{"compound": "InPdLu", "space_group": "P-62m", "system": "(10-11) top surface, current along [-12-10], single crystal with fully diffuse surfaces", "method": "r2SCAN + a Boltzmann size-effect model", "remark": "not checked against measurements; its bulk resistivity comes from a calculation that missed its lab check; the phonons aren't converged", "thin-film resistivity at 295 K and 5 nm thickness [μΩ-cm]": 74.6, "thin-film resistivity at 295 K and 10 nm thickness [μΩ-cm]": 65.1, "thin-film resistivity at 295 K and 20 nm thickness [μΩ-cm]": 60.4}
{"compound": "diplatinum silicide", "space_group": "I4/mmm", "system": "(100) top surface, current along [010], single crystal with fully diffuse surfaces", "method": "r2SCAN + a Boltzmann size-effect model", "remark": "not checked against measurements; its bulk resistivity comes from a calculation that missed its lab check", "thin-film resistivity at 295 K and 5 nm thickness [μΩ-cm]": 16.7, "thin-film resistivity at 295 K and 10 nm thickness [μΩ-cm]": 11.6, "thin-film resistivity at 295 K and 20 nm thickness [μΩ-cm]": 8.53}
{"compound": "Al2Pd", "space_group": "Fm-3m", "system": "(110) top surface, current in that plane and perpendicular to [1-10], single crystal with fully diffuse surfaces", "method": "r2SCAN + a Boltzmann size-effect model", "remark": "not checked against measurements; its bulk resistivity comes from a calculation that missed its lab check", "thin-film resistivity at 295 K and 5 nm thickness [μΩ-cm]": 11.9, "thin-film resistivity at 295 K and 10 nm thickness [μΩ-cm]": 9.45, "thin-film resistivity at 295 K and 20 nm thickness [μΩ-cm]": 7.97}
{"compound": "L12 Ga3Sc", "system": "averaged over orientations, single crystal with fully diffuse surfaces", "method": "RPBE + a Boltzmann size-effect model", "remark": "not checked against measurements; its bulk resistivity comes from a calculation that missed its lab check", "thin-film resistivity at 295 K and 5 nm thickness [μΩ-cm]": 23.2, "thin-film resistivity at 295 K and 10 nm thickness [μΩ-cm]": 18.6, "thin-film resistivity at 295 K and 20 nm thickness [μΩ-cm]": 16.3, "thin-film resistivity at 295 K and 50 nm thickness [μΩ-cm]": 14.9}
{"compound": "Au3Zr", "space_group": "Pmmn", "system": "(100) top surface, current in that plane and perpendicular to [001], single crystal with fully diffuse surfaces, with the a axis shorter than b", "method": "r2SCAN + a Boltzmann size-effect model", "remark": "not checked against measurements; its bulk resistivity comes from a calculation that missed its lab check", "thin-film resistivity at 295 K and 5 nm thickness [μΩ-cm]": 30.2, "thin-film resistivity at 295 K and 10 nm thickness [μΩ-cm]": 25.1, "thin-film resistivity at 295 K and 20 nm thickness [μΩ-cm]": 22.4}
{"compound": "Rh2Si", "space_group": "Pnma", "system": "averaged over orientations, single crystal with fully diffuse surfaces", "method": "r2SCAN + a Boltzmann size-effect model", "remark": "not checked against measurements; its bulk resistivity comes from a calculation that missed its lab check", "thin-film resistivity at 295 K and 5 nm thickness [μΩ-cm]": 70.3, "thin-film resistivity at 295 K and 10 nm thickness [μΩ-cm]": 62.5, "thin-film resistivity at 295 K and 20 nm thickness [μΩ-cm]": 58.7, "thin-film resistivity at 295 K and 50 nm thickness [μΩ-cm]": 56.6}
{"compound": "B27 titanium monosilicide", "system": "(111) top surface, current in that plane and perpendicular to [01-1], single crystal with fully diffuse surfaces", "method": "r2SCAN + a Boltzmann size-effect model", "remark": "not checked against measurements; its bulk resistivity comes from a calculation that missed its lab check", "thin-film resistivity at 295 K and 5 nm thickness [μΩ-cm]": 48.9, "thin-film resistivity at 295 K and 10 nm thickness [μΩ-cm]": 35.6, "thin-film resistivity at 295 K and 20 nm thickness [μΩ-cm]": 28.2}
{"compound": "CuAu-type BiLi", "system": "(111) top surface, current in that plane and perpendicular to [1-10], single crystal with fully diffuse surfaces", "method": "r2SCAN + a Boltzmann size-effect model", "remark": "not checked against measurements; its bulk resistivity comes from a calculation that missed its lab check", "thin-film resistivity at 295 K and 5 nm thickness [μΩ-cm]": 35.7, "thin-film resistivity at 295 K and 10 nm thickness [μΩ-cm]": 27.5, "thin-film resistivity at 295 K and 20 nm thickness [μΩ-cm]": 23.2}
{"compound": "η2-AlCu", "space_group": "C2/m", "system": "(001) top surface, current along [010], single crystal with fully diffuse surfaces", "method": "r2SCAN + a Boltzmann size-effect model", "remark": "not checked against measurements; its bulk resistivity comes from a calculation that missed its lab check", "thin-film resistivity at 295 K and 5 nm thickness [μΩ-cm]": 12.6, "thin-film resistivity at 295 K and 10 nm thickness [μΩ-cm]": 8.65, "thin-film resistivity at 295 K and 20 nm thickness [μΩ-cm]": 6.42}
{"compound": "C40 VSi2", "space_group": "P6222", "system": "(10-10) top surface, current along [-12-10], single crystal with fully diffuse surfaces", "method": "r2SCAN + a Boltzmann size-effect model", "remark": "not checked against measurements; its bulk resistivity comes from a calculation that missed its lab check", "thin-film resistivity at 295 K and 5 nm thickness [μΩ-cm]": 85.5, "thin-film resistivity at 295 K and 10 nm thickness [μΩ-cm]": 77.3, "thin-film resistivity at 295 K and 20 nm thickness [μΩ-cm]": 73.2}
{"compound": "InCd3", "space_group": "Pm-3m", "system": "(111) top surface, current in that plane and perpendicular to [10-1], single crystal with fully diffuse surfaces", "method": "PBEsol + a Boltzmann size-effect model", "remark": "not checked against measurements; its bulk resistivity comes from a calculation that missed its lab check; the lattice has imaginary phonons at 295 K in one or more functionals", "thin-film resistivity at 295 K and 5 nm thickness [μΩ-cm]": 15.1, "thin-film resistivity at 295 K and 10 nm thickness [μΩ-cm]": 11.6, "thin-film resistivity at 295 K and 20 nm thickness [μΩ-cm]": 9.68}
{"compound": "gallium", "space_group": "Cmcm", "system": "(001) top surface, current in that plane and perpendicular to [100], single crystal with fully diffuse surfaces", "method": "r2SCAN + a Boltzmann size-effect model", "remark": "the lattice has imaginary phonons at 295 K in one or more functionals", "thin-film resistivity at 295 K and 5 nm thickness [μΩ-cm]": 23.8, "thin-film resistivity at 295 K and 10 nm thickness [μΩ-cm]": 16.8, "thin-film resistivity at 295 K and 20 nm thickness [μΩ-cm]": 13.3}
{"compound": "Pd2LuSi2", "space_group": "I4/mmm", "system": "(110) top surface, current in that plane and perpendicular to [1-11], single crystal with fully diffuse surfaces", "method": "r2SCAN + a Boltzmann size-effect model", "remark": "not checked against measurements; its bulk resistivity comes from a calculation that missed its lab check", "thin-film resistivity at 295 K and 5 nm thickness [μΩ-cm]": 28.6, "thin-film resistivity at 295 K and 10 nm thickness [μΩ-cm]": 23.8, "thin-film resistivity at 295 K and 20 nm thickness [μΩ-cm]": 21.2}
{"compound": "RuHfP", "space_group": "P-62m", "system": "(10-11) top surface, current along [-12-10], single crystal with fully diffuse surfaces", "method": "PBEsol + a Boltzmann size-effect model", "remark": "not checked against measurements; its bulk resistivity comes from a calculation that missed its lab check; the lattice has imaginary phonons at 295 K in one or more functionals; the mean free path is too short for Boltzmann transport to be reliable", "thin-film resistivity at 295 K and 5 nm thickness [μΩ-cm]": 469, "thin-film resistivity at 295 K and 10 nm thickness [μΩ-cm]": 445, "thin-film resistivity at 295 K and 20 nm thickness [μΩ-cm]": 434}
{"compound": "hexagonal vanadium diboride", "system": "(10-11) top surface, current in that plane and perpendicular to [-12-10], single crystal with fully diffuse surfaces", "method": "r2SCAN + a Boltzmann size-effect model", "remark": "not checked against measurements; its bulk resistivity comes from a calculation that missed its lab check", "thin-film resistivity at 295 K and 5 nm thickness [μΩ-cm]": 12.9, "thin-film resistivity at 295 K and 10 nm thickness [μΩ-cm]": 10.2, "thin-film resistivity at 295 K and 20 nm thickness [μΩ-cm]": 8.79}
{"compound": "B19 IrMo", "system": "(100) top surface, current along [010], single crystal with fully diffuse surfaces", "method": "r2SCAN + a Boltzmann size-effect model", "remark": "not checked against measurements; its bulk resistivity comes from a calculation that missed its lab check; the phonons aren't converged", "thin-film resistivity at 295 K and 5 nm thickness [μΩ-cm]": 16.4, "thin-film resistivity at 295 K and 10 nm thickness [μΩ-cm]": 14.0, "thin-film resistivity at 295 K and 20 nm thickness [μΩ-cm]": 12.7}
{"compound": "Au2InGa2", "space_group": "P63/mmc", "system": "averaged over orientations, single crystal with fully diffuse surfaces", "method": "RPBE + a Boltzmann size-effect model", "remark": "not checked against measurements; its bulk resistivity comes from a calculation that missed its lab check", "thin-film resistivity at 295 K and 5 nm thickness [μΩ-cm]": 31.7, "thin-film resistivity at 295 K and 10 nm thickness [μΩ-cm]": 25.5, "thin-film resistivity at 295 K and 20 nm thickness [μΩ-cm]": 22.3, "thin-film resistivity at 295 K and 50 nm thickness [μΩ-cm]": 20.5}
{"compound": "beta′-AgMg", "system": "(111) top surface, current along [10-1], single crystal with fully diffuse surfaces", "method": "r2SCAN + a Boltzmann size-effect model", "remark": "not checked against measurements; its bulk resistivity comes from a calculation that missed its lab check", "thin-film resistivity at 295 K and 5 nm thickness [μΩ-cm]": 14.2, "thin-film resistivity at 295 K and 10 nm thickness [μΩ-cm]": 9.13, "thin-film resistivity at 295 K and 20 nm thickness [μΩ-cm]": 6.37}
{"compound": "rock-salt titanium nitride", "system": "(111) top surface, current in that plane and perpendicular to [10-1], single crystal with fully diffuse surfaces", "method": "r2SCAN + a Boltzmann size-effect model", "remark": "not checked against measurements; its bulk resistivity comes from a calculation that missed its lab check", "thin-film resistivity at 295 K and 5 nm thickness [μΩ-cm]": 23.4, "thin-film resistivity at 295 K and 10 nm thickness [μΩ-cm]": 19.6, "thin-film resistivity at 295 K and 20 nm thickness [μΩ-cm]": 17.9}
{"compound": "Ni2LiSi", "space_group": "Fm-3m", "system": "(001) top surface, current in that plane and perpendicular to [110], single crystal with fully diffuse surfaces", "method": "r2SCAN + a Boltzmann size-effect model", "remark": "not checked against measurements; its bulk resistivity comes from a calculation that missed its lab check", "thin-film resistivity at 295 K and 5 nm thickness [μΩ-cm]": 13.9, "thin-film resistivity at 295 K and 10 nm thickness [μΩ-cm]": 10.5, "thin-film resistivity at 295 K and 20 nm thickness [μΩ-cm]": 8.52}
{"compound": "Cr3Si-type SnMo3", "system": "averaged over orientations, single crystal with fully diffuse surfaces", "method": "PBEsol + a Boltzmann size-effect model", "remark": "not checked against measurements; its bulk resistivity comes from a calculation that missed its lab check", "thin-film resistivity at 295 K and 5 nm thickness [μΩ-cm]": 26.3, "thin-film resistivity at 295 K and 10 nm thickness [μΩ-cm]": 21.6, "thin-film resistivity at 295 K and 20 nm thickness [μΩ-cm]": 19.2, "thin-film resistivity at 295 K and 50 nm thickness [μΩ-cm]": 17.9}
{"compound": "δ-Al3Pd2", "system": "averaged over orientations, single crystal with fully diffuse surfaces", "method": "RPBE + a Boltzmann size-effect model", "remark": "not checked against measurements; its bulk resistivity comes from a calculation that missed its lab check", "thin-film resistivity at 295 K and 5 nm thickness [μΩ-cm]": 20.7, "thin-film resistivity at 295 K and 10 nm thickness [μΩ-cm]": 14.5, "thin-film resistivity at 295 K and 20 nm thickness [μΩ-cm]": 11.0, "thin-film resistivity at 295 K and 50 nm thickness [μΩ-cm]": 8.69}
{"compound": "Ni4YSi", "space_group": "Cmmm", "system": "(010) top surface, current along [001], single crystal with fully diffuse surfaces, with the a axis shorter than b", "method": "r2SCAN + a Boltzmann size-effect model", "remark": "not checked against measurements; its bulk resistivity comes from a calculation that missed its lab check", "thin-film resistivity at 295 K and 5 nm thickness [μΩ-cm]": 24.1, "thin-film resistivity at 295 K and 10 nm thickness [μΩ-cm]": 19.6, "thin-film resistivity at 295 K and 20 nm thickness [μΩ-cm]": 17.1}
{"compound": "SnAgLi2", "space_group": "F-43m", "system": "averaged over orientations, single crystal with fully diffuse surfaces", "method": "r2SCAN + spin-orbit coupling + a Boltzmann size-effect model", "remark": "not checked against measurements; its bulk resistivity comes from a calculation that missed its lab check", "thin-film resistivity at 295 K and 5 nm thickness [μΩ-cm]": 20.9, "thin-film resistivity at 295 K and 10 nm thickness [μΩ-cm]": 15.4, "thin-film resistivity at 295 K and 20 nm thickness [μΩ-cm]": 12.3, "thin-film resistivity at 295 K and 50 nm thickness [μΩ-cm]": 10.5}